DFT results

| Formula | System | Functional | Distance from the Ba atom to its nearest neighbour, O (charge +2) [Å] | Displacement of the Ba atom from the lattice site (charge +2) [Å] | Distance from the Ba atom to its nearest neighbour, O (charge +1) [Å] | Displacement of the Ba atom from the lattice site (charge +1) [Å] | Distance from the Ba atom to its nearest neighbour, O (charge 0) [Å] | Displacement of the Ba atom from the lattice site (charge 0) [Å] |
|---|---|---|---|---|---|---|---|---|
| monoclinic ZrO<sub>2</sub> | substitutional Ba impurity at the Zr site | DD-RSH-CAM | 2.38 | 0.78 | 2.38 | 0.51 | 2.35 | 0.32 |